Calculated properties

Q: What does DFT-HSE06 give for Ni12AlAgCu2 [P-1] (remark: doubtful: it includes the strain energy of another functional's geometry)?
A: The formation energy referenced to the C2/m phases of Ni$_{6}$AgCu and Ni$_{6}$AlCu is 5.892 meV/atom.